Simulation summary

Compound & Symmetry & Case & experiment & Functional & Remark & Result \\
\hline
zircon-type ThGeO$_{4}$ & - & lanthanum-on-thorium substitution, 1 in 6 & - & r2SCAN+D3(BJ) & - & net spin moment of the cell 1 μB; largest spin moment on one atom 0.084 μB \\
YTaO4 & P21 & (001) surface, 5.4 Å film & - & r²SCAN & - & electron affinity 0.81 eV \\
Cs$_{2}$KRbS$_{6}$(010) & Cm, #8 & 7.6 Å film & - & LDA & - & ionization potential 4.56 eV \\
β-tin Si & I41/amd & - & Si (diamond, Fd-3m): density 2.329 g/cm³ (300 K) & PBEsol & - & lattice constant a 4.766 Å; lattice constant c 2.642 Å; density 3.108 g/cm³; mean distance to the nearest neighbour 2.473 Å; shortest distance between two atoms 2.473 Å \\
ordered Zr$_{0.5}$Ti$_{0.5}$Si & - & (100) surface slab, about 7 Å thick (on the ordered crystal's own axes), with Co for the outermost Ti & - & RPBE & doubtful: the average over energy may be far from the value at the Fermi level itself, and can even change the other way & density of states within about 0.2 eV of the Fermi level 0.592 states/eV per atom \\
SnPbGe2Se4 & P4/mmm & - & - & PBEsol & - & calculated band gap 0.00 eV \\
ZrVNi$_{4}$ & C2/m, #12 & - & - & PBEsol & - & lattice constant a 8.309 Å; lattice constant b 3.153 Å; lattice constant c 6.176 Å; density 8.274 g/cm³; mean distance to the nearest neighbour 2.467 Å; β of the conventional cell 110.8 ° \\
Bi$_{2}$Te$_{2}$Se & - & atomically thin sheet, under -1% of biaxial strain in its plane & - & PBEsol & - & ionization potential 5.31 eV \\
SnBi$_{2}$Se$_{2}$Te$_{2}$ & R3m, #160 & atomically thin sheet, 2 layers & - & rev-vdW-DF2 & doubtful & work function 4.25 eV \\
B$_{2}$NAs(010) & C2/m, #12 & 5.3 Å film & - & PBEsol & - & surface energy 1.02 J/m² \\
PtCuAl4 & P4/mmm & - & - & PBE & - & density of states within about 0.2 eV of the Fermi level 0.344 states/eV per atom; shear modulus (Hill average) 42.46 GPa; Young's modulus (Hill average) 112.7 GPa; elastic constant C11 166.7 GPa; elastic constant C12 69.30 GPa; elastic constant C13 85.75 GPa \\
trigonal Te(0001) & - & 6.0 Å film & - & PBEsol+D3(BJ) & doubtful: it includes the strain energy of another functional's geometry & surface energy 0.62 J/m² \\